Computed values

According to r2SCAN meta-GGA, CdSnCl6 (R-3) has a conduction-band effective mass of 0.52 m₀.

At the N12 level, La2YCu3O6 (C2/m) (remark: doubtful) shows a conduction-band effective mass of 1.13 m₀.

According to r2SCAN meta-GGA, Ba2MgSe2Cl2 (I4/mmm) has a conduction-band effective mass of 0.52 m₀.

According to MVS, InGaTeS5 (P1, triclinic) has a conduction-band effective mass of 1.10 m₀.

At the AM05 level, ZnSiSb2 (Pna21, orthorhombic) shows a conduction-band effective mass of 0.14 m₀.

At the DFT (PBEsol) level, AgCd2AlS4 (I-42m, tetragonal) shows a conduction-band effective mass of 0.16 m₀.

At the DFT (PBEsol) level, FeSeS (Pmn21, orthorhombic) shows a conduction-band effective mass of 1.59 m₀.

According to BEEF-vdW, NaLiAg2Sr2S4 (Cm, monoclinic) has a conduction-band effective mass of 0.24 m₀.

According to DFT (PBEsol), MgLa2O4 (Imma) has a conduction-band effective mass of 0.47 m₀.

At the SOGGA11 level, Na3Cu2AuC6 (C2/m, monoclinic) shows a conduction-band effective mass of 0.45 m₀.

At the DFT (PBEsol) level, MgZn2SSeTe (P1, triclinic) shows a conduction-band effective mass of 0.14 m₀.

At the r2SCAN meta-GGA level, LuAlTa2O8 (Cmmm, orthorhombic) (remark: doubtful) shows a conduction-band effective mass of 1.32 m₀.